compound & space group & functional & result \\
\hline
Sc$_{3}$RuIr$_{2}$Ge$_{3}$ & #38 & r2SCAN meta-GGA & resistivity times mean free path along worst axis 92.6 ×10⁻¹⁶ Ω m² \\
C23H16S & P-1 & r²SCAN+rVV10 & electrons per atom (filled shells, C 2p) 3.1; electrons per atom (filled shells, H 1s) 0.7; band centre from the valence band top (filled shells, H 1s) -6.08 eV; electrons per atom (filled shells, S 3p) 4.0; band centre from the valence band top (filled shells, S 3p) -3.79 eV \\